DFT results

r2SCAN gives an added chlorine atom in amorphous Al₆₀Ti₄₀ (single supercell, highest saddle of the minimax percolating path, d(Al) = 2.24 Å, d(Ti) = 2.35, 2.42 Å, ZPE-uncorrected) (remark: not checked against measurements; a site's energy may be too low, if the glass itself settled; a most stable site has a host atom moved to another place, and a lower one may have been missed; for H in metallic glasses such barriers are mostly above the measured ones; a learned potential made the glass) an activation energy of diffusion of 2.10 eV. HSE06 gives Ga on Hf's site near the interface of amorphous HfO2 on amorphous InGaZn4O7 (6.0 Å into the amorphous HfO2 from interface 2, at a site bonded to 6 O) (remark: one site in one model; a metastable level; involves a charge at which the stack's own anions bond to each other; a charge may be bound only by the small cell; this method missed its lab check) a transition level above valence band of amorphous InGaZn4O7 (+1/0) of 2.21 eV, a transition level below conduction band of amorphous InGaZn4O7 (+1/0) of 0.26 eV, a transition level above valence band of amorphous HfO2 (+1/0) of 2.06 eV and a transition level below conduction band of amorphous HfO2 (+1/0) of 3.50 eV. r2SCAN gives a Ga atom (bonded to 4 O; 2.47 Å from the defect) at interstitial H (charge -1; as a hydroxyl; nearest metals Ga at 2.5 Å, Zn at 2.5 Å, Ga at 2.6 Å, Ga at 2.7 Å and Ga at 2.9 Å) in amorphous ternary oxide containing gallium and zinc in a mole ratio of 5 to 1 (remark: not checked against measurements; a learned potential made the glass; metals trap two of the electrons; without the cell's charged background, about 0.2 eV higher per unit of positive charge; with the core hole its sign may differ) an initial-state Ga 1s binding-energy shift (relative to its element's mean in the defect-free film) of -0.21 eV and an initial-state Ga 1s binding-energy shift (relative to the same atom without the defect) of 0.09 eV. RPBE//r²SCAN+rVV10 predicts that the reaction Zr(DME)* + 4 F* → ZrF4(DME)(g) (DME = 1,2-dimethoxyethane) at the added Zr atom (originally bonded to 6 F) on β-ZrF₄(100) with one extra ZrF₄ unit (periodic surface cell, 1.54 nm² in area) (remark: not checked against measurements) has a desorption energy of the etch product of -0.31 eV. r²SCAN on HSE06 geometries predicts that vanadium replacing silicon complexed with fluorine replacing carbon in 4H-SiC (4H polytype, charge +2, spin 1, on the hexagonal site of C and the quasi-cubic site of Si, about C1 symmetry, nucleus: C with 3 Si at 1.85 to 1.86 Å and 1 V at 1.99 Å, 1.99 Å from the atom with the most spin) has a net spin on the atom (in its Voronoi cell) of -0.015 electrons. HSE06 at r²SCAN's lattice predicts that a vacancy–silicon defect pair (VGa–SiGa) in zincblende GaAs (defect charge -2, Cs point symmetry) has a mean distance from Si to 4 As neighbours (for the defect's Si, 64-site cell, one k-point) of 2.394 Å. rev-vdW-DF2 predicts that the reaction N2H4* → NH2NH* + H* on Ru(0001) precovered with 1.9 (MeCp) per nm² (1.59 nm² cell) (remark: this method missed its lab check on clean surfaces' barriers; the clean surface's cell may differ in width) has an energy of the transition state less that on the clean surface, both relative to the gas of 0.40 eV. r2SCAN gives Si on Sb's site next to a vacancy of Sb in zinc-blende GaSb (F-43m) (charge +2, Cs symmetry, local vibrational mode: the highest of 3, mainly a stretch of Ga-Si) a harmonic wavenumber of 381 cm-1, a harmonic wavenumber (64-site cell, one k-point) of 384 cm-1 and a harmonic wavenumber (³⁰Si in place of ²⁸Si at the defect's Si) of 371 cm-1. r2SCAN predicts that an H-occupied O vacancy in amorphous Sn-Zn oxide with Sn:Zn = 1:1 (12 sampled electron trap sites, EF at the CBM) (remark: a learned potential made the glass; not checked against measurements) has a share of sites whose stable charge is +1 of 92 % and a share of sites whose stable charge is -1 of 8 %. r²SCAN on r²SCAN+rVV10 geometries gives the reaction W-O + HCl → W-Cl + H-O of one molecule with one W-O bond in a-WO₃ (for one 1.69 Å W–O bond taken as typical, the attacked W having 5 O neighbours and the leaving O having 1 W neighbours) (remark: the same calculation in r2SCAN+rVV10 missed its lab check on reaction energies; a learned potential made the glass; its cells are open ones, with large voids; the search is unsure in glasses with a metal; the attacked bond doesn't fully break) a reaction energy (from the free gas and the empty glass, negative if favourable) of 0.07 eV. r²SCAN+rVV10 predicts that Fe_2 supported on non-terminated Si(100) with a p(2×2) buckled-dimer structure (most stable horizontal arrangement) has a shortest Fe-Fe distance within the cluster of 2.37 Å, a shortest distance to a surface Si atom of 2.31 Å, a net Bader charge on the cluster of 0.64 e, a net Hirshfeld spin moment on the cluster of 6.5 μB and an adhesion energy against the free cluster frozen in this shape (positive if bound) of 5.89 eV. r2SCAN gives La on Hf's site next to interstitial Cu in monoclinic HfO2 (P21/c) (charge -2, atom: Hf with 7 O at 2.12 to 2.29 Å and 1 Cu at 2.58 Å, 2.6 Å from the defect) a Bader charge of Hf (ground state) of 2.48 e and a change in the Bader charge of Hf (from the perfect crystal) of -0.18 e.